Simulation summary

| formula | space group | functional | remark | highest optical phonon frequency at Γ [cm-1] |
|---|---|---|---|---|
| ZrSeN2S | #119 | PET-MAD-S 1.6 (machine-learned potential) | without LO-TO splitting | 655 |